DFT results

crystal, symmetry, method, ΔEf [eV/atom]
BePO₃F, C2/m, r2SCAN+rVV10, -2.8
praseodymium copper selenide (PrCuSe₂), P2₁/c, r2SCANh, -1.5
Ni-Ga compound NiGa₃, Cmmm, DFT (r2SCAN), -0.2
Rb-Au-Bi compound Rb₃Au₃Bi₂, R3̄m, r2SCAN+rVV10, -0.4
Fe3NiAs4, P21/m, DFT (r2SCAN), -0.1
Cu4Mn5F18, P1, DFT (r2SCAN), -2.4
BaAg2Hg2S4, P4/nbm, DFT (r2SCAN), -0.7
sodium platinum arsenide (NaPtAs), P6₃/mcm, DFT (r2SCAN), -0.6